Computed values

HSE06 gives In2Ti2O7(110) [C2/m] (5.2 Å film) a surface energy of 0.89 J/m2. GGA-PBEsol gives a neutral tellurium vacancy (V_Te) (site 4 of 4) in ordered PbS0.125Te0.875 [P-1] (32-atom cell, from the pure elements) an E_f of 2.07 eV. GGA-PBEsol gives RuCo4Ni(010) [Amm2] (3.8 Å film) a DOS within ~0.2 eV of EF of 1.363 states/eV per atom, an electron spin polarization in an energy window around EF of -40.75 % and a largest atomic spin magnetic moment of 1.987 μ_B. HSE06 gives ordered GeS0.4Se0.4Te0.2(010) [Cm] (7.8 Å film) an electron affinity χ of 3.90 eV. EAM (force field) predicts that Fe4Pd4Ni(001) [I4/mmm] (3.6 Å film) has a surface energy of 1.75 J/m2. r²SCAN gives BaCF(010) [C2/m] (4.3 Å film) an E_vac − E_VBM of 4.47 eV. GGA-PBEsol predicts that a neutral hafnium vacancy (V_Hf) (next to 6 N) in Hf2Nb4CN5 [P3m1] (48-atom cell) has a DOS within ~0.4 eV of EF of 0.263 states/eV per atom. r²SCAN gives Sc5AlN6(010) [Cmmm] (19.8 Å film) a surface energy of 1.21 J/m2.